Simulation summary

MgMoO<sub>4</sub> (space group C2/c) by rVV10 (remark: doubtful) => hole mass (harmonic mean over directions) 1.450 m_e
Li<sub>4</sub>Mg<sub>2</sub>Sn<sub>2</sub>SeS<sub>7</sub> (space group P1) by DFT-PBEsol => hole mass (harmonic mean over directions) 0.749 m_e, energy of mixing from Li2MgSnS4 and Li2MgSnSe4 in the Pc structure 0.198 meV/atom
VGeO<sub>4</sub> (space group I4<sub>1</sub>md) by DFT-r2SCAN => hole mass (harmonic mean over directions) 3.920 m_e, largest spin moment on one atom 1.023 μB
SrIn2I4 (space group C2/m) by rev-vdW-DF2 (remark: doubtful) => hole mass (harmonic mean over directions) 1.723 m_e